Computed values

When IrCp(CO)2 adsorbed on Ir(211) is calculated with RPBE//rev-vdW-DF2 (remark: the same calculation in rev-vdW-DF2 missed its lab check on binding energies; a pose with a barely broken bond is lower; some starts fell apart, so it may be short-lived), the harmonic free energy of adsorption at 10 Pa (200 °C) is -1.18 eV, the harmonic free energy of adsorption at 10 Pa (300 °C) is -0.87 eV and the harmonic free energy of adsorption at 10 Pa (400 °C) is -0.57 eV.

We ran optB88-vdW//rev-vdW-DF2 on AlCl3 adsorbed on Al-terminated γ-TiAl(110) (remark: the same calculation in rev-vdW-DF2 missed its lab check on binding energies) and found that its harmonic free energy of adsorption at 10 Pa (200 °C) is -0.74 eV, its harmonic free energy of adsorption at 10 Pa (300 °C) is -0.49 eV and its harmonic free energy of adsorption at 10 Pa (400 °C) is -0.25 eV.

We ran optB88-vdW//rev-vdW-DF2 on AlH2(dmap) adsorbed on Al-terminated θ-CuAl2(001) (dmap: 1-dimethylamino-2-propoxide) (remark: the same calculation in rev-vdW-DF2 missed its lab check on binding energies) and found that its harmonic free energy of adsorption at 10 Pa (200 °C) is -0.81 eV, its harmonic free energy of adsorption at 10 Pa (300 °C) is -0.51 eV and its harmonic free energy of adsorption at 10 Pa (400 °C) is -0.21 eV.

We ran rev-vdW-DF2 on SiClF₃ adsorbate on Mo₅Si₃(110), Si-terminated (remark: this method missed its lab check on binding energies) and found that its harmonic free energy of adsorption at 10 Pa (200 °C) is 0.89 eV, its harmonic free energy of adsorption at 10 Pa (300 °C) is 1.11 eV and its harmonic free energy of adsorption at 10 Pa (400 °C) is 1.34 eV.

When CH₂CNH adsorbate on TaSi₂(101̄2), Si-terminated is calculated with rev-vdW-DF2 (remark: this method missed its lab check on binding energies), the harmonic free energy of adsorption at 10 Pa (200 °C) is -1.03 eV, the harmonic free energy of adsorption at 10 Pa (300 °C) is -0.73 eV and the harmonic free energy of adsorption at 10 Pa (400 °C) is -0.44 eV.

We ran RPBE//rev-vdW-DF2 on NO adsorbed on the Ni/Si termination of NiSi(111) (remark: the same calculation in rev-vdW-DF2 missed its lab check on binding energies) and found that its harmonic free energy of adsorption at 10 Pa (200 °C) is -0.62 eV, its harmonic free energy of adsorption at 10 Pa (300 °C) is -0.36 eV and its harmonic free energy of adsorption at 10 Pa (400 °C) is -0.09 eV.

We ran r²SCAN+rVV10//rev-vdW-DF2 on the SiHF₃ adsorbate on Mo(111) (remark: the same calculation in rev-vdW-DF2 missed its lab check on binding energies; some starts fell apart, so it may be short-lived) and found that its harmonic free energy of adsorption at 10 Pa (200 °C) is 0.61 eV, its harmonic free energy of adsorption at 10 Pa (300 °C) is 0.83 eV and its harmonic free energy of adsorption at 10 Pa (400 °C) is 1.04 eV.

We ran optB88-vdW//rev-vdW-DF2 on Ni(tmeda)Cl2 adsorbed on Al/Ni-terminated NiAl(110) (tmeda: tetramethylethylenediamine) (remark: the same calculation in rev-vdW-DF2 missed its lab check on binding energies) and found that its harmonic free energy of adsorption at 10 Pa (200 °C) is -0.49 eV, its harmonic free energy of adsorption at 10 Pa (300 °C) is -0.24 eV and its harmonic free energy of adsorption at 10 Pa (400 °C) is 0.02 eV.

When C2H6 adsorbed on Si-terminated CoSi2(111) is calculated with optB88-vdW//rev-vdW-DF2 (remark: the same calculation in rev-vdW-DF2 missed its lab check on binding energies), the harmonic free energy of adsorption at 10 Pa (200 °C) is 0.68 eV, the harmonic free energy of adsorption at 10 Pa (300 °C) is 0.87 eV and the harmonic free energy of adsorption at 10 Pa (400 °C) is 1.04 eV.

We ran rev-vdW-DF2 on the SiBrI₃ adsorbate on the Si termination of hexagonal MoSi₂(101̄1) (remark: this method missed its lab check on binding energies) and found that its harmonic free energy of adsorption at 10 Pa (200 °C) is 0.65 eV, its harmonic free energy of adsorption at 10 Pa (300 °C) is 0.92 eV and its harmonic free energy of adsorption at 10 Pa (400 °C) is 1.19 eV.

When the CH₂CO adsorbate on Pt(111) is calculated with rev-vdW-DF2 (remark: this method missed its lab check on binding energies), the harmonic free energy of adsorption at 10 Pa (200 °C) is -0.53 eV, the harmonic free energy of adsorption at 10 Pa (300 °C) is -0.26 eV and the harmonic free energy of adsorption at 10 Pa (400 °C) is 0.00 eV.

When HCHO adsorbed on C54-TiSi₂(111) with Si termination is calculated with optB88-vdW//rev-vdW-DF2 (remark: the same calculation in rev-vdW-DF2 missed its lab check on binding energies), the harmonic free energy of adsorption at 10 Pa (200 °C) is -0.20 eV, the harmonic free energy of adsorption at 10 Pa (300 °C) is 0.07 eV and the harmonic free energy of adsorption at 10 Pa (400 °C) is 0.33 eV.

When CH2CO adsorbed on Si-terminated MnP-type RhSi(011) (axes b < a < c) is calculated with r²SCAN+rVV10//rev-vdW-DF2 (remark: the same calculation in rev-vdW-DF2 missed its lab check on binding energies), the harmonic free energy of adsorption at 10 Pa (200 °C) is -0.54 eV, the harmonic free energy of adsorption at 10 Pa (300 °C) is -0.25 eV and the harmonic free energy of adsorption at 10 Pa (400 °C) is 0.03 eV.

We ran RPBE//rev-vdW-DF2 on SiI2 adsorbed on Si-terminated ZrSi2(021) (axes c < a < b) (remark: the same calculation in rev-vdW-DF2 missed its lab check on binding energies) and found that its harmonic free energy of adsorption at 10 Pa (200 °C) is -0.24 eV, its harmonic free energy of adsorption at 10 Pa (300 °C) is 0.03 eV and its harmonic free energy of adsorption at 10 Pa (400 °C) is 0.30 eV.

We ran rev-vdW-DF2 on H₂O adsorbate on NbSi₂(101̄2), Si-terminated (remark: this method missed its lab check on binding energies) and found that its harmonic free energy of adsorption at 10 Pa (200 °C) is 0.59 eV, its harmonic free energy of adsorption at 10 Pa (300 °C) is 0.80 eV and its harmonic free energy of adsorption at 10 Pa (400 °C) is 1.00 eV.

When atomic F adsorbate/Ti₅Si₃(0001) (mixed Si/Ti termination) is calculated with rev-vdW-DF2 (remark: this method missed its lab check on binding energies; the program warned about an electronic state), the harmonic free energy of adsorption at 10 Pa (200 °C) is -5.45 eV, the harmonic free energy of adsorption at 10 Pa (300 °C) is -5.23 eV and the harmonic free energy of adsorption at 10 Pa (400 °C) is -5.01 eV.

We ran rev-vdW-DF2 on SiCl₃CH₂CHCH₂ adsorbate on NiSi₂(111), Si-terminated (remark: this method missed its lab check on binding energies) and found that its harmonic free energy of adsorption at 10 Pa (200 °C) is 0.34 eV, its harmonic free energy of adsorption at 10 Pa (300 °C) is 0.65 eV and its harmonic free energy of adsorption at 10 Pa (400 °C) is 0.95 eV.

When the RuF₅ adsorbate on Ru(0001) is calculated with rev-vdW-DF2 (remark: this method missed its lab check on binding energies), the harmonic free energy of adsorption at 10 Pa (200 °C) is -3.00 eV, the harmonic free energy of adsorption at 10 Pa (300 °C) is -2.72 eV and the harmonic free energy of adsorption at 10 Pa (400 °C) is -2.43 eV.

When the O₂ adsorbate on Cu(111) is calculated with optB88-vdW//rev-vdW-DF2 (remark: the same calculation in rev-vdW-DF2 missed its lab check on binding energies), the harmonic free energy of adsorption at 10 Pa (200 °C) is 0.13 eV, the harmonic free energy of adsorption at 10 Pa (300 °C) is 0.38 eV and the harmonic free energy of adsorption at 10 Pa (400 °C) is 0.62 eV.

When the SiCl₄ adsorbate on W(110) is calculated with optB88-vdW//rev-vdW-DF2 (remark: the same calculation in rev-vdW-DF2 missed its lab check on binding energies), the harmonic free energy of adsorption at 10 Pa (200 °C) is 0.57 eV, the harmonic free energy of adsorption at 10 Pa (300 °C) is 0.80 eV and the harmonic free energy of adsorption at 10 Pa (400 °C) is 1.03 eV.

We ran optB88-vdW//rev-vdW-DF2 on the CH₃ adsorbate on Rh(211) (remark: the same calculation in rev-vdW-DF2 missed its lab check on binding energies) and found that its harmonic free energy of adsorption at 10 Pa (200 °C) is -1.15 eV, its harmonic free energy of adsorption at 10 Pa (300 °C) is -0.91 eV and its harmonic free energy of adsorption at 10 Pa (400 °C) is -0.68 eV.

When HiPr-amd adsorbed on Co(0001) (HiPr-amd: N,N'-diisopropylacetamidine) is calculated with optB88-vdW//rev-vdW-DF2 (remark: the same calculation in rev-vdW-DF2 missed its lab check on binding energies), the harmonic free energy of adsorption at 10 Pa (200 °C) is 0.04 eV, the harmonic free energy of adsorption at 10 Pa (300 °C) is 0.38 eV and the harmonic free energy of adsorption at 10 Pa (400 °C) is 0.72 eV.

We ran r²SCAN+rVV10//rev-vdW-DF2 on AlF₂I adsorbed on the Al/Ir termination of IrAl(110) (remark: the same calculation in rev-vdW-DF2 missed its lab check on binding energies; a pose with a barely broken bond is lower; some starts fell apart, so it may be short-lived) and found that its harmonic free energy of adsorption at 10 Pa (200 °C) is -1.60 eV, its harmonic free energy of adsorption at 10 Pa (300 °C) is -1.33 eV and its harmonic free energy of adsorption at 10 Pa (400 °C) is -1.06 eV.

When HCl on the Ru/Si-terminated CsCl-type RuSi(110) surface is calculated with rev-vdW-DF2 (remark: this method missed its lab check on binding energies), the harmonic free energy of adsorption at 10 Pa (200 °C) is 0.73 eV, the harmonic free energy of adsorption at 10 Pa (300 °C) is 0.93 eV and the harmonic free energy of adsorption at 10 Pa (400 °C) is 1.12 eV.